Simulation summary

optB88-vdW run on orthorhombic ordered Hf0.75Zr0.25C (Cmmm), neutral V_C defect (next to 4 Hf and 2 Zr), 32-atom supercell finished: density of states within about 0.4 eV of the Fermi energy = 0.176 states/eV per atom